Be$_{3}$MgPo$_{2}$Te$_{2}$ (space group P3m1, No. 156), interstitial H (H$_{i}$)
functional: the study of a defect (r2SCAN+rVV10, against HSE06's band edges)
mid-gap defect formation energy in the most favourable chemical-potential limit: 0.62 eV

Pt$_{3}$IrSi$_{2}$ (113) (space group P$\bar{4}$m2, No. 115)
functional: PBEsol
surface energy γ: 2.15 J m⁻²

TlFeCO$_{6}$Se (space group P31c, No. 159)
functional: r2SCAN+U+rVV10
mean atomic volume: 13.8 Å^3/atom

PaHoO$_{4}$ (space group R$\bar{3}$m, No. 166)
functional: r²SCAN
hole polaron level depth (ε$_{pol}$ − E$_{VBM}$): 1.59 eV
self-trapping energy E$_{ST}$ of a hole: 0.50 eV

AgCsBr$_{2}$ (space group Cmcm, No. 63)
functional: r2SCAN+rVV10
shear modulus: 8 GPa
Young's modulus: 22 GPa

USi3 (space group Pm-3m)
functional: PBEsol
shear modulus: 109 GPa
Young's modulus: 262 GPa

Ti$_{11}$NiO$_{24}$ (space group Cmmm, No. 65)
functional: r2SCAN+U
net magnetic moment μ: 0.00 μ_B/atom

IrGa$_{24}$B$_{7}$N$_{32}$ (space group P1, No. 1)
functional: HSE06
calculated VBM–CBM gap: 1.70 eV